## H-transfer step from adsorbed Ru(CH2CHCH2) to the Ru(0001) surface, Ru(CH2CHCH2)* → Ru(CH2CCH2)* + H*
harmonic transition-state theory on optB88-vdW//rev-vdW-DF2 results
remark: the same calculation in rev-vdW-DF2 missed its lab check on barriers
log10 of the rate constant of the forward reaction in s⁻¹ at 200 °C: 5.8
log10 of the rate constant of the forward reaction in s⁻¹ at 300 °C: 6.9
log10 of the rate constant of the forward reaction in s⁻¹ at 400 °C: 7.7
lg(k_rev/s⁻¹) at 300 °C, site-normalised, unit coverages: 7.2

## CH3CH(a) → CH3(a) + CH(a) on the rhodium (111) surface
harmonic transition-state theory on rev-vdW-DF2 results
remark: this method missed its lab check on barriers
log10 of the rate constant of the forward reaction in s⁻¹ at 200 °C: 3.3
log10 of the rate constant of the forward reaction in s⁻¹ at 300 °C: 5.0
log10 of the rate constant of the forward reaction in s⁻¹ at 400 °C: 6.2
lg(k_rev/s⁻¹) at 300 °C, site-normalised, unit coverages: 3.0

## reaction Al(Cp)* → Al* + (Cp)* on Al/Co-terminated CoAl(110)
harmonic transition-state theory on rev-vdW-DF2 results
remark: this method missed its lab check on barriers
log10 of the rate constant of the forward reaction in s⁻¹ at 200 °C: 2.4
log10 of the rate constant of the forward reaction in s⁻¹ at 300 °C: 4.1
log10 of the rate constant of the forward reaction in s⁻¹ at 400 °C: 5.3
lg(k_rev/s⁻¹) at 300 °C, site-normalised, unit coverages: 8.1
log10 of the reactive sticking coefficient at 300 °C: 0.0

## MoO2I2 + B → MoO2I + BI reaction with all species adsorbed on Mo(110)
harmonic transition-state theory on RPBE//rev-vdW-DF2 results
common logarithm of the rate constant of the forward reaction in s⁻¹ per site, at 200 °C and unit coverages: 1.9
common logarithm of the rate constant of the forward reaction in s⁻¹ per site, at 300 °C and unit coverages: 3.8
common logarithm of the rate constant of the forward reaction in s⁻¹ per site, at 400 °C and unit coverages: 5.2

## the reaction C2H4* → 2 CH2* on N/Ti-terminated TiN(100)
harmonic transition-state theory on r2SCAN+rVV10//rev-vdW-DF2 results
remark: the same calculation in rev-vdW-DF2 missed its lab check on barriers
log10 of the rate constant of the forward reaction in s⁻¹ at 200 °C: -13.2
log10 of the rate constant of the forward reaction in s⁻¹ at 300 °C: -8.8
log10 of the rate constant of the forward reaction in s⁻¹ at 400 °C: -5.7
lg(k_rev/s⁻¹) at 300 °C, site-normalised, unit coverages: 8.2
log10 of the reactive sticking coefficient at 300 °C: -19.8

## reaction Cu(P(CH3)3)(acac)* + H* → Cu(P(CH3)3)* + Hacac* on Al-terminated θ-CuAl2(001), Hacac: acetylacetone (enol), acac: acetylacetonate
harmonic transition-state theory on optB88-vdW//rev-vdW-DF2 results
remark: the same calculation in rev-vdW-DF2 missed its lab check on barriers; a bond is so stretched that an adsorbate may be little more than its pieces; the barrier may be far too high, as the path may not begin at the reactant's lowest pose; probably too high; only an estimate, as no saddle converged
common logarithm of the rate constant of the forward reaction in s⁻¹ per site, at 200 °C and unit coverages: -5.4
common logarithm of the rate constant of the forward reaction in s⁻¹ per site, at 300 °C and unit coverages: -1.8
common logarithm of the rate constant of the forward reaction in s⁻¹ per site, at 400 °C and unit coverages: 0.8

## the reaction COOH* → CO2* + H* on Si-terminated MnP-type RhSi(011) (axes b < a < c)
harmonic transition-state theory on RPBE//rev-vdW-DF2 results
log10 of the rate constant of the forward reaction in s⁻¹ at 200 °C: 6.1
log10 of the rate constant of the forward reaction in s⁻¹ at 300 °C: 7.3
log10 of the rate constant of the forward reaction in s⁻¹ at 400 °C: 8.1
lg(k_rev/s⁻¹) at 300 °C, site-normalised, unit coverages: 3.6

## ε-TaN(10-11) surface reaction NH3(ad) + O(ad) → NH2(ad) + OH(ad) (N termination)
harmonic transition-state theory on optB88-vdW//rev-vdW-DF2 results
remark: the same calculation in rev-vdW-DF2 missed its lab check on barriers
common logarithm of the rate constant of the forward reaction in s⁻¹ per site, at 200 °C and unit coverages: 4.1
common logarithm of the rate constant of the forward reaction in s⁻¹ per site, at 300 °C and unit coverages: 5.5
common logarithm of the rate constant of the forward reaction in s⁻¹ per site, at 400 °C and unit coverages: 6.5
lg(k_rev/s⁻¹) at 300 °C, site-normalised, unit coverages: 5.1

## decomposition of surface-bound Ti(CH3)Cl3 to surface-bound TiCl3 and CH3 on silicon-terminated C54-TiSi2(111)
harmonic transition-state theory on RPBE//rev-vdW-DF2 results
remark: the surface itself rearranges
log10 of the rate constant of the forward reaction in s⁻¹ at 200 °C: 8.0
log10 of the rate constant of the forward reaction in s⁻¹ at 300 °C: 8.8
log10 of the rate constant of the forward reaction in s⁻¹ at 400 °C: 9.3
lg(k_rev/s⁻¹) at 300 °C, site-normalised, unit coverages: 5.0
log10 of the reactive sticking coefficient at 300 °C: -10.6

## CH2N* dissociation to CH2* + N* on Si-terminated IrSi(011) (cell axes ordered b < a < c)
harmonic transition-state theory on rev-vdW-DF2 results
remark: this method missed its lab check on barriers
log10 of the rate constant of the forward reaction in s⁻¹ at 200 °C: -7.7
log10 of the rate constant of the forward reaction in s⁻¹ at 300 °C: -4.4
log10 of the rate constant of the forward reaction in s⁻¹ at 400 °C: -2.0
lg(k_rev/s⁻¹) at 300 °C, site-normalised, unit coverages: 3.5

## CH2CCHC(CH2)O* dissociation to CH2CCHCCH2* + O* on Si-terminated PtSi(011) (cell axes ordered b < a < c)
harmonic transition-state theory on rev-vdW-DF2 results
remark: this method missed its lab check on barriers
log10 of the rate constant of the forward reaction in s⁻¹ at 200 °C: -3.5
log10 of the rate constant of the forward reaction in s⁻¹ at 300 °C: -0.4
log10 of the rate constant of the forward reaction in s⁻¹ at 400 °C: 1.7

## the reaction SiHF3* → SiF3* + H* on W(110)
harmonic transition-state theory on r2SCAN+rVV10//rev-vdW-DF2 results
remark: the same calculation in rev-vdW-DF2 missed its lab check on barriers; it probably has a faster way to split; no saddle was found on the path
log10 of the rate constant of the forward reaction in s⁻¹ at 200 °C: 12.0
log10 of the rate constant of the forward reaction in s⁻¹ at 300 °C: 12.3
log10 of the rate constant of the forward reaction in s⁻¹ at 400 °C: 12.4
lg(k_rev/s⁻¹) at 300 °C, site-normalised, unit coverages: -3.6
log10 of the reactive sticking coefficient at 300 °C: -0.5